{"formula": "the third transition state in the aqueous oxidation of the In-P bond of In(OH)2(H2O)-PH2 (a cluster model of InP) by Br2", "case": "3 further explicit waters, etchant at 1 mol/L, multistep oxidation; at this point: In-P breaks", "xc": "ωB97M-V/SMD//B3LYP-D4", "In-P Wiberg bond order (bond to the leaving group)": 0.14, "intrinsic atomic orbital charge on the central In [e]": 1.58, "intrinsic atomic orbital charge on the leaving P [e]": 0.28}
{"formula": "the third transition state in the aqueous oxidation of the In-P bond of In(OH)2(H2O)-PH2 (a cluster model of InP) by H2O2", "case": "1 further explicit water, etchant at 1 mol/L, multistep oxidation; at this point: 2 H transfers", "xc": "ωB97M-V/SMD//B3LYP-D4", "In-P Wiberg bond order (bond to the leaving group)": 0.60, "intrinsic atomic orbital charge on the central In [e]": 1.42, "intrinsic atomic orbital charge on the leaving P [e]": 0.79}
{"formula": "TS2 structure on the In–P cleavage pathway of In(OH)2(H2O)-PH2 (a molecular model of InP) reacting with HF in water", "case": "2 further explicit waters, etchant at 1 mol/L, a path on which the metal first binds the new group; at this point: In-F forms and In-O breaks", "xc": "ωB97M-V/SMD//B3LYP-D4", "In-P Wiberg bond order (bond to the leaving group)": 0.41, "intrinsic atomic orbital charge on the central In [e]": 1.47, "intrinsic atomic orbital charge on the leaving P [e]": 0.19, "In-F Wiberg bond order (forming bond)": 0.15}
{"formula": "the third transition state in the aqueous cleavage of the In-P bond of In(OH)2(H2O)-PH2 (a cluster model of InP) by HF", "case": "4 further explicit waters, etchant at 1 mol/L, a path on which the metal first binds the new group; at this point: In-P breaks", "xc": "ωB97M-V/SMD//B3LYP-D4", "In-P Wiberg bond order (bond to the leaving group)": 0.11, "intrinsic atomic orbital charge on the central In [e]": 1.59, "intrinsic atomic orbital charge on the leaving P [e]": 0.07}